{"formula": "ZrCr4Se8", "sg": "P-3m1, #164", "xc": "PBEsol", "lattice parameter a [Å]": 7.095, "c-axis lattice parameter [Å]": 5.793, "crystal density [g/cm3]": 6.121, "mean nearest-neighbour distance [Å]": 2.513, "minimum first-shell coordination distance d_min of Zr [Å]": 2.675, "longest Zr bond length in the first coordination shell [Å]": 2.896}
{"formula": "In4BAs3Sb2", "sg": "R3m, #160", "xc": "r2SCAN", "lattice parameter a [Å]": 4.265, "c-axis lattice parameter [Å]": 52.92, "crystal density [g/cm3]": 5.607, "mean nearest-neighbour distance [Å]": 2.550, "minimum first-shell coordination distance d_min of Sb [Å]": 2.284, "longest Sb bond length in the first coordination shell [Å]": 2.843}
{"formula": "Ga4Al3P3Sb4", "sg": "R3m", "xc": "r2SCAN", "lattice parameter a [Å]": 4.147, "c-axis lattice parameter [Å]": 71.21, "crystal density [g/cm3]": 4.413, "mean nearest-neighbour distance [Å]": 2.474, "minimum first-shell coordination distance d_min of Sb [Å]": 2.586, "longest Sb bond length in the first coordination shell [Å]": 2.673}
{"formula": "CoCdF5", "sg": "Immm, #71", "xc": "HSE06", "lattice parameter a [Å]": 3.826, "unit cell dimension b [Å]": 6.549, "c-axis lattice parameter [Å]": 8.052, "crystal density [g/cm3]": 4.384, "mean nearest-neighbour distance [Å]": 1.931, "minimum first-shell coordination distance d_min of Co [Å]": 1.832}
{"formula": "AlGa3In2As6", "sg": "C222, #21", "case": "+1.5% (001) biaxial strain", "xc": "HSE06", "lattice parameter a [Å]": 5.895, "unit cell dimension b [Å]": 17.69, "c-axis lattice parameter [Å]": 5.747, "crystal density [g/cm3]": 5.072, "mean nearest-neighbour distance [Å]": 2.506, "minimum first-shell coordination distance d_min of Al [Å]": 2.477}
{"formula": "1T-PdSe2", "sg": "P-3m1", "expt.": "PdSe2 (distorted pyrite-type orthorhombic, Pbca): density = 6.77 g/cm³", "xc": "r2SCAN", "lattice parameter a [Å]": 3.758, "c-axis lattice parameter [Å]": 5.032, "crystal density [g/cm3]": 7.133, "mean nearest-neighbour distance [Å]": 2.527, "minimum first-shell coordination distance d_min of Pd [Å]": 2.527, "longest Pd bond length in the first coordination shell [Å]": 2.527}
{"formula": "Pt2RhFe5", "sg": "I4/mmm, #139", "xc": "PBEsol", "lattice parameter a [Å]": 5.282, "c-axis lattice parameter [Å]": 7.308, "crystal density [g/cm3]": 12.58, "mean nearest-neighbour distance [Å]": 2.612}
{"formula": "HfCs2ClBr5", "sg": "I4mm, #107", "xc": "r2SCAN", "lattice parameter a [Å]": 7.704, "c-axis lattice parameter [Å]": 10.88, "crystal density [g/cm3]": 4.521, "mean nearest-neighbour distance [Å]": 2.849}
{"formula": "HfPtS3Te", "sg": "P3m1", "xc": "r2SCAN+rVV10", "lattice parameter a [Å]": 3.696, "c-axis lattice parameter [Å]": 11.62, "crystal density [g/cm3]": 7.214, "mean nearest-neighbour distance [Å]": 2.530, "minimum first-shell coordination distance d_min of Hf [Å]": 2.545, "longest Hf bond length in the first coordination shell [Å]": 2.564}
{"formula": "Bi2In4Ba", "sg": "C2/m, #12", "xc": "r2SCAN", "lattice parameter a [Å]": 11.72, "unit cell dimension b [Å]": 4.576, "c-axis lattice parameter [Å]": 8.577, "crystal density [g/cm3]": 7.541, "mean nearest-neighbour distance [Å]": 3.148, "conventional unit cell angle β [degrees]": 103.8}
{"formula": "Ag5Li3", "sg": "P4/mmm", "case": "-0.5% biaxial strain in the (110) plane", "xc": "r2SCAN", "lattice parameter a [Å]": 2.897, "c-axis lattice parameter [Å]": 16.65, "crystal density [g/cm3]": 6.660, "mean nearest-neighbour distance [Å]": 2.819, "minimum first-shell coordination distance d_min of Ag [Å]": 2.745, "longest Ag bond length in the first coordination shell [Å]": 2.918}
{"formula": "PtSn4-type Sn4Ir", "case": "uniaxially strained by +2% along [001]", "xc": "r2SCAN", "lattice parameter a [Å]": 6.320, "unit cell dimension b [Å]": 11.54, "c-axis lattice parameter [Å]": 6.430, "crystal density [g/cm3]": 9.444, "mean nearest-neighbour distance [Å]": 2.757, "minimum first-shell coordination distance d_min of Ir [Å]": 2.757}